First-principles data

Q: What does HSE06 give for the (110) surface of SiN2 in Pa-3 (4.7 Å film)?
A: The ionization potential (IP) is 5.76 eV.